Computed values

In5AsP2SO2 (Pmm2) | r2SCAN meta-GGA (remark: doubtful: the cell and its end members may not have kept one structure) | formation energy referenced to the Pmm2 phases of In5As3SO2 and In5P3SO2 1.428 meV/atom